Computed values

Within AM05, trigonal ordered Ge0.25Si0.75O2 (P3, no. 143) (under biaxial strain of +2.4% in the (0001) plane) is found to have a volume of 16.5 Å³ per atom.